{"compound": "Mo3Nb2Ta", "space_group": "Pmma, #51", "system": "neutral Nb-on-Ta antisite defect, 24-site supercell, all Δμ = 0 relative to the elemental phases", "method": "HSE06", "remark": "doubtful: it includes the strain energy of another functional's geometry", "defect formation energy [eV]": 0.04}
{"compound": "InNi8Ca3", "space_group": "R3m, #160", "system": "neutral Ni monovacancy (site 1 of 4), 36-site supercell, all Δμ = 0 relative to the elemental phases", "method": "HSE06", "remark": "doubtful: it includes the strain energy of another functional's geometry", "defect formation energy [eV]": 1.08}
{"compound": "CuRh2Nb", "space_group": "P4/mmm, #123", "system": "neutral B interstitial defect, 32-site supercell, all Δμ = 0 relative to the elemental phases", "method": "r2SCAN+SOC", "defect formation energy [eV]": 1.14}
{"compound": "ordered Mg0.5Cd0.5S", "space_group": "Pmc2_1, #26", "system": "neutral Mg-on-Cd antisite defect, 32-site supercell, all Δμ = 0 relative to the elemental phases", "method": "SOGGA", "remark": "doubtful: it includes the strain energy of another functional's geometry", "defect formation energy [eV]": -1.47}
{"compound": "Al4Ni2HfY", "space_group": "Amm2, #38", "system": "neutral Al-on-Hf antisite defect, 32-site supercell, all Δμ = 0 relative to the elemental phases", "method": "GGA-PBEsol", "defect formation energy [eV]": 1.05}
{"compound": "Fe2SrBaO6", "space_group": "P4/mmm, #123", "system": "neutral Sr monovacancy, 40-site supercell, all Δμ = 0 relative to the elemental phases", "method": "GGA-PBEsol", "defect formation energy [eV]": 8.54}
{"compound": "SnGaZr4C2", "space_group": "P-6m2, #187", "system": "neutral Zr-on-Ga antisite defect, 32-site supercell, all Δμ = 0 relative to the elemental phases", "method": "r²SCAN", "defect formation energy [eV]": 1.86}
{"compound": "Y2ScInO", "space_group": "P4/mmm", "system": "neutral O vacancy, 30-atom cell, from the pure elements", "method": "MACE-MPA-0 (machine-learned potential)", "defect formation energy [eV]": 6.74}
{"compound": "SnSb3", "space_group": "Pmm2, #25", "system": "neutral Sn monovacancy, in the tin-rich limit, using a cell of 32 atoms", "method": "r²SCAN", "remark": "doubtful", "defect formation energy [eV]": 0.88}
{"compound": "ordered InP0.5As0.5", "space_group": "Cm, #8", "system": "neutral In monovacancy (site 2 of 8), 32-site supercell, all Δμ = 0 relative to the elemental phases", "method": "PBEsol+D3", "remark": "doubtful: it includes the strain energy of another functional's geometry", "defect formation energy [eV]": 4.11}
{"compound": "PtFe4Hf", "space_group": "F-43m, #216", "system": "neutral Pt-on-Fe antisite defect, 24-site supercell, all Δμ = 0 relative to the elemental phases", "method": "SevenNet-l3i5 (machine-learned potential)", "defect formation energy [eV]": -1.18}
{"compound": "ZnNi6Fe", "space_group": "P4/mmm, #123", "system": "neutral Ni monovacancy (next to 4 Fe and 8 Ni), 32-site supercell, all Δμ = 0 relative to the elemental phases", "method": "GGA-PBEsol", "defect formation energy [eV]": 1.96}
{"compound": "NbTiCAs", "space_group": "P6_3mc, #186", "system": "neutral As interstitial, 32-site supercell, all Δμ = 0 relative to the elemental phases", "method": "r²SCAN", "defect formation energy [eV]": 5.97}
{"compound": "In3ZnAsSe4", "space_group": "P1, #1", "system": "neutral Se monovacancy (site 4 of 4), 36-site supercell, all Δμ = 0 relative to the elemental phases", "method": "r2SCAN+D3(BJ)-ATM", "remark": "doubtful: it includes the strain energy of another functional's geometry", "defect formation energy [eV]": 2.40}
{"compound": "Zn4HgS2Te3", "space_group": "R3m, #160", "system": "neutral S monovacancy (site 1 of 2), 40-site supercell, all Δμ = 0 relative to the elemental phases", "method": "GGA-PBEsol", "defect formation energy [eV]": 3.49}
{"compound": "Ta3TiO6", "space_group": "R-3, #148", "system": "neutral H interstitial defect, 40-site supercell, all Δμ = 0 relative to the elemental phases", "method": "r2SCAN+D3(BJ)", "defect formation energy [eV]": -0.14}
{"compound": "InScY2N4", "space_group": "C2/m, #12", "system": "neutral Y monovacancy (site 2 of 2), 32-site supercell, all Δμ = 0 relative to the elemental phases", "method": "r²SCAN", "defect formation energy [eV]": 9.09}
{"compound": "SnCd4Se5", "space_group": "C2/m, #12", "system": "neutral Se monovacancy (site 3 of 3), 30-site supercell, all Δμ = 0 relative to the elemental phases", "method": "GGA-PBEsol", "defect formation energy [eV]": 2.30}
{"compound": "Cu3MoTi4", "space_group": "P4/mmm, #123", "system": "neutral Mo monovacancy, 32-site supercell, all Δμ = 0 relative to the elemental phases", "method": "r²SCAN", "defect formation energy [eV]": 2.06}
{"compound": "ordered Ta0.5Nb0.5W7", "space_group": "Cmmm, #65", "system": "neutral Ta-on-W antisite defect (site 4 of 6), 32-site supercell, all Δμ = 0 relative to the elemental phases", "method": "r²SCAN", "defect formation energy [eV]": -0.35}
{"compound": "MgSc4Cu5", "space_group": "P4/mmm", "system": "neutral Sc vacancy (site 1 of 2), 40-atom cell, from the pure elements", "method": "SCAN+rVV10", "remark": "doubtful: it includes the strain energy of another functional's geometry", "defect formation energy [eV]": 2.84}
{"compound": "Zn5Hg2S6Se", "space_group": "P1, #1", "system": "neutral Hg monovacancy (next to 4 S), 28-site supercell, all Δμ = 0 relative to the elemental phases", "method": "LDA", "remark": "doubtful: it includes the strain energy of another functional's geometry", "defect formation energy [eV]": 2.78}
{"compound": "Li2MgMnF6", "space_group": "R3", "system": "neutral Mn-on-Mg antisite, 40-atom cell, from the pure elements", "method": "r2SCAN+rVV10", "defect formation energy [eV]": 2.92}
{"compound": "MgLa7", "space_group": "Fm-3m", "system": "neutral La-on-Mg antisite, 32-atom cell, Mg-rich", "method": "r2SCAN+SOC", "defect formation energy [eV]": 0.33}
{"compound": "CrSc2H6", "space_group": "Fm-3m, #225", "system": "neutral H monovacancy, 36-site supercell, all Δμ = 0 relative to the elemental phases", "method": "rSCAN", "remark": "doubtful: it includes the strain energy of another functional's geometry", "defect formation energy [eV]": 1.56}
{"compound": "Pt2CuIn", "space_group": "I4/mmm", "system": "neutral Cu vacancy, 32-atom cell, from the pure elements", "method": "SevenNet-l3i5 (machine-learned potential)", "defect formation energy [eV]": 0.50}
{"compound": "Li3LaAt6", "space_group": "C2", "system": "neutral La-on-Li antisite (site 2 of 3), 30-atom cell, from the pure elements", "method": "GGA-PBEsol", "defect formation energy [eV]": 0.70}
{"compound": "HgCu2Br3I", "space_group": "Cm, #8", "system": "neutral Br monovacancy (site 1 of 2), 35-site supercell, all Δμ = 0 relative to the elemental phases", "method": "r2SCAN+D4", "remark": "doubtful: it includes the strain energy of another functional's geometry", "defect formation energy [eV]": 1.87}
{"compound": "HfCu2Se3", "space_group": "P2_1/m, #11", "system": "neutral Cu monovacancy (9-fold site), 24-site supercell, all Δμ = 0 relative to the elemental phases", "method": "r2SCAN+D3(BJ)-ATM", "defect formation energy [eV]": -0.01}
{"compound": "CdGa5Al5O16", "space_group": "Cm", "system": "neutral Ga vacancy (site 1 of 4), 27-atom cell, from the pure elements", "method": "vdW-DF-cx", "remark": "doubtful: it includes the strain energy of another functional's geometry", "defect formation energy [eV]": 8.79}
{"compound": "SnAg2RaSe4", "space_group": "I222, #23", "system": "neutral Ra monovacancy, 32-site supercell, all Δμ = 0 relative to the elemental phases", "method": "GGA-PBEsol", "defect formation energy [eV]": 5.37}
{"compound": "ordered Sb2Se0.5Te2.5", "system": "neutral Sb monovacancy (next to 2 Se and 4 Te) in a sheet, 20-site supercell, all Δμ = 0 relative to the elemental phases", "method": "r2SCAN+rVV10", "remark": "doubtful: it includes the strain energy of another functional's geometry", "defect formation energy [eV]": 1.75}